DFT results

Sc5Pt2Te2 in Cmce by r²SCAN → mean net atomic charge of Sc from Bader analysis 1.59 e, mean net atomic charge of Pt from Bader analysis -2.51 e, mean net atomic charge of Te from Bader analysis -1.46 e
CsRbCoI4 in P21/m by r²SCAN+U+rVV10 → mean net atomic charge of Cs from Bader analysis 0.84 e, mean net atomic charge of Rb from Bader analysis 0.84 e, mean net atomic charge of Co from Bader analysis 0.86 e, mean net atomic charge of I from Bader analysis -0.63 e
La2In3Ge2 in C2/m by r²SCAN → mean net atomic charge of La from Bader analysis 1.35 e, mean net atomic charge of In from Bader analysis -0.24 e, mean net atomic charge of Ge from Bader analysis -0.99 e
Zr3NiPd3As4 in Pm by r²SCAN → mean net atomic charge of Zr from Bader analysis 1.66 e, mean net atomic charge of Ni from Bader analysis -0.16 e, mean net atomic charge of Pd from Bader analysis -0.45 e, mean net atomic charge of As from Bader analysis -0.87 e
NaGeTaO5 in C2/c by r²SCAN → mean net atomic charge of Na from Bader analysis 0.90 e, mean net atomic charge of Ge from Bader analysis 2.51 e, mean net atomic charge of Ta from Bader analysis 3.10 e, mean net atomic charge of O from Bader analysis -1.30 e
Ba2CaAg3Sb4 in P-4m2 by r²SCAN+rVV10 → mean net atomic charge of Ba from Bader analysis 1.33 e, mean net atomic charge of Ca from Bader analysis 1.35 e, mean net atomic charge of Ag from Bader analysis -0.27 e, mean net atomic charge of Sb from Bader analysis -0.80 e
Tc3Se4I in P21/c by r²SCAN+rVV10 → mean net atomic charge of Tc from Bader analysis 0.67 e, mean net atomic charge of Se from Bader analysis -0.43 e, mean net atomic charge of I from Bader analysis -0.30 e
LiCrF4 in P21/c by r²SCAN+U → mean net atomic charge of Li from Bader analysis 0.92 e, mean net atomic charge of Cr from Bader analysis 2.08 e, mean net atomic charge of F from Bader analysis -0.75 e
SrCa2Pt7B2 in R-3m by r²SCAN → mean net atomic charge of Sr from Bader analysis 1.39 e, mean net atomic charge of Ca from Bader analysis 1.42 e, mean net atomic charge of Pt from Bader analysis -0.70 e, mean net atomic charge of B from Bader analysis 0.32 e
C30H24CoN4O14 in P-1 by r²SCAN+rVV10 → mean net atomic charge of N from Bader analysis -0.72 e, mean net atomic charge of H from Bader analysis 0.26 e, mean net atomic charge of Co from Bader analysis 1.45 e, mean net atomic charge of C from Bader analysis 0.34 e, mean net atomic charge of O from Bader analysis -1.08 e
IrBr2Cl2 in P2/m by r²SCAN+rVV10 → mean net atomic charge of Ir from Bader analysis 0.97 e, mean net atomic charge of Br from Bader analysis -0.14 e, mean net atomic charge of Cl from Bader analysis -0.35 e
Cs3K2AuBi2 in R-3m by r²SCAN+rVV10 → mean net atomic charge of Cs from Bader analysis 0.67 e, mean net atomic charge of K from Bader analysis 0.72 e, mean net atomic charge of Au from Bader analysis -0.79 e, mean net atomic charge of Bi from Bader analysis -1.33 e